First-principles data

| compound | space group | case | method | remark | result |
|---|---|---|---|---|---|
| Co2ScO6 | P-31m | in the Co2BiO6 lattice | LDA | - | DOS within ~0.2 eV of E_F 0.661 states/eV per atom; spin polarisation of the electronic states near the Fermi level -83.86 %; highest spin moment of any atom 0.888 μB |
| CrAl3 | I4/mmm | -2% uniaxial strain along [001] | SOGGA11 | not the ground state | DOS within ~0.2 eV of E_F 0.626 states/eV per atom; spin polarisation of the electronic states near the Fermi level 29.16 %; highest spin moment of any atom 1.757 μB |
| ordered Ta0.5Nb0.5Mo | Pmmm | under biaxial strain of -1% in the (010) plane | SOGGA | - | DOS within ~0.2 eV of E_F 0.636 states/eV per atom; average band velocity magnitude at E_F 7.114 10⁵ m/s; elastic strain energy 3.614 meV/atom; average of the two in-plane principal stresses (tension taken as positive) -3.543 GPa |
| WPd6Ga | P4/mmm | under biaxial strain of +1% in the (100) plane | LDA | - | DOS within ~0.2 eV of E_F 0.718 states/eV per atom |